DFT results

Within DD-r²SCANH, Bi substituting for Zr in BaZrO3 (I4/mcm) (1 in 8) is found to have a theoretical HOMO-LUMO gap of 0.000 eV.

Within hybrid DFT (HSE06), Mo incorporated on the Zn sublattice in stannite Cu<sub>2</sub>ZnSiTe<sub>4</sub> (1 in 4) (remark: doubtful: the moment doesn't fit the electron count, so bands are partly filled on this k-mesh) is found to have a theoretical HOMO-LUMO gap of 0.000 eV, a total magnetization of the cell of 2.25 μB and a maximum local spin moment of 1.893 μB.